a-InGaZnO4 (cooling rate 3 K/ps), Ga atom (bonded to 4 O at 1.80 to 1.90 Å), no defects, quench #3; LAK on r²SCAN geometries (remark: such values missed their lab check; a learned potential made the glass); ⁷¹Ga quadrupole coupling C_Q (eQV_zz/h) -20.8 MHz